At the DFT-HSE06 level, rhombohedral LaInSc₂O₆ [R3, No. 146] shows a calculated band gap of 4.80 eV.
At the HSE06@PBE level, trigonal GaAlN₂ [P3m1, No. 156] (-0.75% uniaxial strain parallel to [0001]) shows a calculated band gap of 3.90 eV.
At the DFT-HSE06 level, enargite-type Cu₃PS₄ shows a calculated band gap of 2.19 eV.
At the PBE+D3(BJ) level, trigonal HfSSe [P3m1, No. 156] (P3m1-type order, 25% pairs of dissimilar atoms) shows a calculated band gap of 0.19 eV.